{"compound": "GeBiTe₃", "space_group": "P3̄1m", "method": "MACE-MPA-0+D3(BJ) (machine-learned potential)", "enthalpy of formation [eV per atom]": -0.16}
{"compound": "Ti₃TaNb₂Ge₄", "space_group": "Amm2", "method": "PET-OMat-S (machine-learned potential)", "enthalpy of formation [eV per atom]": -0.57}
{"compound": "Zr6Se3S", "space_group": "Amm2", "method": "r2SCAN", "enthalpy of formation [eV per atom]": -1.27}
{"compound": "rhombohedral KO3I", "space_group": "R3m", "method": "r2SCAN", "remark": "doubtful", "enthalpy of formation [eV per atom]": -1.10, "measured": "KO3I (P1): formation enthalpy -501.4 kJ/mol (298 K)"}
{"compound": "Ba3Cu2Si4", "space_group": "C2/m", "method": "PBEsol", "enthalpy of formation [eV per atom]": -0.40}
{"compound": "Ti2CoNi", "space_group": "Amm2", "method": "SevenNet-0 (machine-learned potential)", "enthalpy of formation [eV per atom]": -0.43}
{"compound": "Sc₃AlAs₄S₁₆", "space_group": "I4̄", "method": "HSE06", "enthalpy of formation [eV per atom]": -0.68}
{"compound": "Cs₂K₂Mg₄SbAs₃", "space_group": "I4mm", "method": "PBEsol", "enthalpy of formation [eV per atom]": -0.64}
{"compound": "FeCoNi", "space_group": "Pnma", "method": "PET-OMat-S (machine-learned potential)", "enthalpy of formation [eV per atom]": 0.00}
{"compound": "Ti₂NbC₂N", "space_group": "I4mm", "method": "HSE06", "remark": "doubtful: it includes the strain energy of another functional's geometry", "enthalpy of formation [eV per atom]": -1.18}
{"compound": "MgVO3", "space_group": "Cmcm", "method": "LDA", "enthalpy of formation [eV per atom]": -2.69}
{"compound": "Cu3AgCd2Sn2Se8", "space_group": "C2", "method": "PET-OMat-S (machine-learned potential)", "enthalpy of formation [eV per atom]": -0.36}